According to BLYP, CoPtSi4 (P4/mmm) (under 12 GPa pressure) has an atomic volume of 14.3 A^3/atom. According to hybrid DFT (HSE06), Sc6Al2CO (Fm-3m) has an atomic volume of 17.4 A^3/atom. According to DFT (r2SCAN), ScZrRhCu (F-43m) ((001) in-plane biaxial strain of +1.5%) has an atomic volume of 17.4 A^3/atom. At the GFN1-xTB (tight binding) level, Be4CdTe5 (I-4m2) (+1.6% uniaxial strain along [001]) shows an atomic volume of 23.8 A^3/atom. According to hybrid DFT (HSE06), MgHfPdIn (F-43m) has an atomic volume of 19.1 A^3/atom. According to PET-OMAD-S (machine-learned potential), W2IrRh (Cmmm) has an atomic volume of 14.6 A^3/atom. According to DFT (r2SCAN), Pb3GeO4 (I4mm) has an atomic volume of 19.2 A^3/atom. According to DFT (PBEsol), GaAl3BAs5 (R3m) has an atomic volume of 21.0 A^3/atom.